Formula, System, Theory, Remark, ⁶⁹Ga isotropic hyperfine coupling constant [MHz], Smallest-magnitude principal component of the ⁶⁹Ga HFC tensor [MHz], Intermediate-magnitude principal value of the ⁶⁹Ga hyperfine tensor [MHz], Largest-magnitude principal value of the ⁶⁹Ga hyperfine tensor [MHz]
amorphous Ga-Zn mixed oxide with a molar Ga-to-Zn ratio of 5:1, "Ga atom (neighbours O at 1.88, 1.92, 2.00, 2.01 and 2.03 Å; nearest metal Ga at 2.85 Å; 4.36 Å from the defect) at an O vacancy with two H 2.3 and 2.4 Å away (charge +1; as H2; the missing O was bonded to 3 Ga; the metals nearest to the vacant site are Ga at 1.7 Å, Ga at 2.6 Å, Ga at 2.8 Å, Ga at 2.9 Å and Ga at 3.4 Å)", HSE06 on r²SCAN geometries, not checked against measurements; a learned potential made the glass; this method's Ga and In couplings were 30 to 70% too small in two measured radicals; the isotropic part lacks core polarization; this form is never the stable one in HSE06, 67.5, 65.1, 65.2, 72.3
amorphous Ga-Zn oxide (Ga:Zn = 2:1), "Ga atom (neighbours O at 1.89, 1.90, 1.92 and 2.31 Å; nearest metal Ga at 2.70 Å; 2.25 Å from the defect) with the most spin in its sphere at an O vacancy holding one H (charge 0; as H on metal; the missing O was bonded to 2 Ga and 1 Zn; nearest metals Zn at 1.7 Å, Ga at 1.8 Å, Ga at 2.2 Å, Zn at 3.8 Å and Zn at 3.8 Å)", HSE06 on r²SCAN geometries, not checked against measurements; a learned potential made the glass; the structure isn't a minimum in HSE06; it may ionize in a larger cell; this method's Ga and In couplings were 30 to 70% too small in two measured radicals; the isotropic part lacks core polarization; this form is never the stable one in HSE06, 3387, 3318, 3321, 3522